Calculated properties

Formula, Method, Remark, Minimum energy thermochemically required for the reaction at 0 K [eV]
gas-phase reaction e + SeO2(OH) → OH⁺ + SeO2 + 2e, B2GP-PLYP-D3(BJ)//ωB97X-D3(BJ), not checked against measurements, 13.77